{"formula": "rhombohedral As2 B1 Ga1", "sg": "R-3m, #166", "xc": "PBEsol", "B_0 [GPa]": 86}